Computed values

tetragonal CsIF₈ (P4/nmm, #129) | r2SCAN | per-atom electron population of the occupied Cs(5p) states: 6.0 | occupied Cs 5p band center relative to the valence band maximum: -3.58 eV | per-atom electron population of the occupied I(5p) states: 1.3 | occupied I 5p band center relative to the valence band maximum: -6.18 eV | per-atom electron population of the occupied F(2p) states: 5.5 | occupied F 2p band center relative to the valence band maximum: -1.99 eV
CoCu14Ga (Amm2) | r2SCAN | per-atom electron population of the occupied Co(3d) states: 7.9 | normalized first moment of the occupied Co 3d projected density of states about E_F: -2.11 eV | per-atom electron population of the occupied Cu(3d) states: 9.8 | normalized first moment of the occupied Cu 3d projected density of states about E_F: -3.05 eV | per-atom electron population of the occupied Ga(4s) states: 1.4 | normalized first moment of the occupied Ga 4s projected density of states about E_F: -7.31 eV
triclinic Cm(H₂PO₂)₃·H₂O (P1̄, #2) | r²SCAN+rVV10 | Cm 6d orbital occupancy per atom: 1.1 | ε_6d − E_VBM (Cm, occupied states): -4.02 eV | Cm 5f orbital occupancy per atom: 7.1 | ε_5f − E_VBM (Cm, occupied states): -0.40 eV | per-atom electron population of the occupied H(1s) states: 0.9 | occupied H 1s band center relative to the valence band maximum: -4.93 eV
monoclinic intermetallic Y₂Au₂In₃ (C2/m, #12) | r2SCAN | per-atom electron population of the occupied In(5p) states: 2.4 | normalized first moment of the occupied In 5p projected density of states about E_F: -3.07 eV
orthorhombic intermetallic LuNi₅Sn (Pnma, #62) | r2SCAN | per-atom electron population of the occupied Lu(5d) states: 2.4 | normalized first moment of the occupied Lu 5d projected density of states about E_F: -3.08 eV | per-atom electron population of the occupied Lu(4f) states: 14 | normalized first moment of the occupied Lu 4f projected density of states about E_F: -4.69 eV | per-atom electron population of the occupied Ni(3d) states: 8.9 | normalized first moment of the occupied Ni 3d projected density of states about E_F: -1.99 eV
tetragonal intermetallic BaPd₂InAl (P4/nmm, #129) | r2SCAN | per-atom electron population of the occupied Ba(5p) states: 5.9 | normalized first moment of the occupied Ba 5p projected density of states about E_F: -13.43 eV | per-atom electron population of the occupied Pd(4d) states: 9.4 | normalized first moment of the occupied Pd 4d projected density of states about E_F: -3.16 eV | per-atom electron population of the occupied In(5s) states: 1.3 | normalized first moment of the occupied In 5s projected density of states about E_F: -5.35 eV
orthorhombic KCaInTe₃ (potassium calcium indium telluride) (Cmcm, #63) | r²SCAN+rVV10 | per-atom electron population of the occupied K(3p) states: 6.0 | occupied K 3p band center relative to the valence band maximum: -13.93 eV | per-atom electron population of the occupied In(5s) states: 1.1 | occupied In 5s band center relative to the valence band maximum: -5.98 eV | per-atom electron population of the occupied In(5p) states: 1.9 | per-atom electron population of the occupied Te(5s) states: 1.8
monoclinic Ba₄SrIr₃O₁₂ (barium strontium iridium oxide) (C2/m, #12) | r2SCAN | per-atom electron population of the occupied Ba(5p) states: 5.9 | normalized first moment of the occupied Ba 5p projected density of states about E_F: -12.43 eV | per-atom electron population of the occupied Ir(5d) states: 6.4 | normalized first moment of the occupied Ir 5d projected density of states about E_F: -4.57 eV | per-atom electron population of the occupied O(2p) states: 5.0 | normalized first moment of the occupied O 2p projected density of states about E_F: -3.76 eV
cubic Cs₂CaVCl₆ (cesium calcium vanadium chloride) (Fm3̄m, #225) | r²SCAN+U+rVV10 | per-atom electron population of the occupied Cs(5p) states: 6.0 | occupied Cs 5p band center relative to the valence band maximum: -7.84 eV | per-atom electron population of the occupied V(3d) states: 3.6 | occupied V 3d band center relative to the valence band maximum: -0.95 eV | per-atom electron population of the occupied Cl(3p) states: 5.7 | occupied Cl 3p band center relative to the valence band maximum: -3.31 eV
trigonal intermetallic CrMnFe (P3̄m1, #164) | r2SCAN | per-atom electron population of the occupied Cr(3d) states: 5.1 | normalized first moment of the occupied Cr 3d projected density of states about E_F: -2.50 eV | per-atom electron population of the occupied Mn(3d) states: 5.7 | normalized first moment of the occupied Mn 3d projected density of states about E_F: -2.60 eV | per-atom electron population of the occupied Fe(3d) states: 6.8 | normalized first moment of the occupied Fe 3d projected density of states about E_F: -2.30 eV
triclinic C₁₆H₁₇NO₆ (P1̄, #2) | r²SCAN+rVV10 | per-atom electron population of the occupied N(2p) states: 1.8 | occupied N 2p band center relative to the valence band maximum: -8.26 eV
tetragonal intermetallic Y₅Au₂Sn (I4/mcm, #140) | r2SCAN | per-atom electron population of the occupied Y(4d) states: 2.1 | normalized first moment of the occupied Y 4d projected density of states about E_F: -1.70 eV | per-atom electron population of the occupied Au(5d) states: 9.5 | normalized first moment of the occupied Au 5d projected density of states about E_F: -5.16 eV | per-atom electron population of the occupied Sn(5s) states: 1.4 | normalized first moment of the occupied Sn 5s projected density of states about E_F: -7.45 eV
tetragonal intermetallic Zr₅Al₁₁ (P4mm, #99) | r2SCAN | per-atom electron population of the occupied Zr(4d) states: 3.4 | normalized first moment of the occupied Zr 4d projected density of states about E_F: -2.16 eV | per-atom electron population of the occupied Al(3p) states: 2.1 | normalized first moment of the occupied Al 3p projected density of states about E_F: -3.48 eV
hexagonal RbGe₃NbO₉ (P6̄c2, #188) | r2SCAN | per-atom electron population of the occupied Nb(4d) states: 2.5 | occupied Nb 4d band center relative to the valence band maximum: -3.48 eV | per-atom electron population of the occupied O(2p) states: 5.0 | occupied O 2p band center relative to the valence band maximum: -2.18 eV
rhombohedral Ag₆UF₁₂ (silver uranium fluoride) (R3̄, #148) | r2SCAN | per-atom electron population of the occupied Ag(4d) states: 9.8 | normalized first moment of the occupied Ag 4d projected density of states about E_F: -1.42 eV | per-atom electron population of the occupied U(6d) states: 1.3 | normalized first moment of the occupied U 6d projected density of states about E_F: -6.15 eV | per-atom electron population of the occupied U(5f) states: 2.5 | normalized first moment of the occupied U 5f projected density of states about E_F: -3.26 eV
monoclinic Eu₃Os₂O₁₀ (europium osmium oxide) (C2/m, #12) | r2SCAN | per-atom electron population of the occupied Eu(5d) states: 1.0 | normalized first moment of the occupied Eu 5d projected density of states about E_F: -4.26 eV | per-atom electron population of the occupied Eu(4f) states: 6.4 | normalized first moment of the occupied Eu 4f projected density of states about E_F: -1.00 eV | per-atom electron population of the occupied Os(5d) states: 5.1 | normalized first moment of the occupied Os 5d projected density of states about E_F: -5.95 eV
monoclinic Y₂PtGe₂ (yttrium platinum germanide) (C2/m, #12) | r2SCAN | per-atom electron population of the occupied Ge(4p) states: 3.0 | normalized first moment of the occupied Ge 4p projected density of states about E_F: -3.21 eV
L12 Ni₃Pt | r2SCAN | per-atom electron population of the occupied Ni(3d) states: 8.8 | normalized first moment of the occupied Ni 3d projected density of states about E_F: -2.23 eV | per-atom electron population of the occupied Pt(5d) states: 9.1 | normalized first moment of the occupied Pt 5d projected density of states about E_F: -3.99 eV
cubic intermetallic TaNbCrRu (F4̄3m, #216) | r2SCAN | per-atom electron population of the occupied Ta(5d) states: 3.8 | normalized first moment of the occupied Ta 5d projected density of states about E_F: -2.96 eV | per-atom electron population of the occupied Nb(4d) states: 4.1 | normalized first moment of the occupied Nb 4d projected density of states about E_F: -2.99 eV | per-atom electron population of the occupied Cr(3d) states: 5.3 | normalized first moment of the occupied Cr 3d projected density of states about E_F: -1.68 eV
triclinic C₂₀H₂₆Cl₆N₆O₄Pu (P1̄, #2) | r²SCAN+rVV10 | per-atom electron population of the occupied Cl(3p) states: 5.5 | occupied Cl 3p band center relative to the valence band maximum: -2.19 eV
monoclinic C₆H₁₀Cu₂N₂₀ (P2₁/c, #14) | r²SCAN+rVV10 | per-atom electron population of the occupied H(1s) states: 0.7 | occupied H 1s band center relative to the valence band maximum: -6.16 eV
Ag3FeV2O8 (C2/c) | r²SCAN+U | per-atom electron population of the occupied Ag(4d) states: 9.9 | occupied Ag 4d band center relative to the valence band maximum: -1.75 eV | per-atom electron population of the occupied Fe(3d) states: 5.6 | occupied Fe 3d band center relative to the valence band maximum: -6.42 eV | per-atom electron population of the occupied V(3d) states: 2.9 | occupied V 3d band center relative to the valence band maximum: -4.05 eV
La4RuGa3 (Pmm2) | r2SCAN | per-atom electron population of the occupied La(5d) states: 2.1 | normalized first moment of the occupied La 5d projected density of states about E_F: -1.62 eV | per-atom electron population of the occupied La(4f) states: 0.2 | normalized first moment of the occupied La 4f projected density of states about E_F: -1.31 eV | per-atom electron population of the occupied Ru(4d) states: 7.4 | normalized first moment of the occupied Ru 4d projected density of states about E_F: -1.96 eV
Fe3GeC (Cmcm) | r2SCAN | per-atom electron population of the occupied Fe(3d) states: 6.7 | normalized first moment of the occupied Fe 3d projected density of states about E_F: -2.89 eV | per-atom electron population of the occupied Ge(4s) states: 1.4 | normalized first moment of the occupied Ge 4s projected density of states about E_F: -10.07 eV | per-atom electron population of the occupied Ge(4p) states: 3.1 | normalized first moment of the occupied Ge 4p projected density of states about E_F: -4.58 eV